transition-state theory on optB88-vdW//r²SCAN+rVV10 (no better than guessing on published processes) run on bare Cu(111) vs. a-HfO₂ (6.7 OH/nm²), initial uptake of HfCl4 after the inhibitor 3-hexyne (100 Pa; a full layer wherever it stays), precursor pressure of 10 Pa (remark: r2SCAN+rVV10 missed its lab check on sticking probabilities; first steps on ideal surfaces, not a film's selectivity; one patch of a glass that a learned potential made; the limits are for a further step that takes 1 s or no time; this approach missed its lab check on selectivity; uptake on Cu(111) is rough; uptake on HfO2 may be too high) finished: lower limit of log10 of the uptake rate on Cu(111) over that on HfO2 (150 °C) = -8.1, lower limit of log10 of the uptake rate on Cu(111) over that on HfO2 (250 °C) = -9.6, lower limit of log10 of the uptake rate on Cu(111) over that on HfO2 (350 °C) = -10.6, upper limit of log10 of the uptake rate on Cu(111) over that on HfO2 (150 °C) = 0.0, upper limit of log10 of the uptake rate on Cu(111) over that on HfO2 (250 °C) = 0.0, upper limit of log10 of the uptake rate on Cu(111) over that on HfO2 (350 °C) = 0.0